Calculated properties

Calculations on the 8-formula-unit CaTiO₃ perovskite supercell with 1 Ce substituted for Ti (SG P1, stress = 0) with r²SCAN+rVV10 (remark: not checked against measurements) yield a largest displacement of O from its ideal site of 0.74 Å.